[HSE06] CsRbKCrF6 (F-43m) (remark: doubtful: it includes the strain energy of another functional's geometry): energy of mixing from Cs2KCrF6 and Rb2KCrF6 in the Fm-3m structure = 1.731 meV/atom